DFT results

We ran r2SCAN+U+rVV10 on Cs3HgMn2Br9 [R3m, no. 160] and found that its average net Bader charge per Cs atom is 0.87 e, its average net Bader charge per Hg atom is 0.76 e, its average net Bader charge per Mn atom is 1.35 e and its average net Bader charge per Br atom is -0.67 e.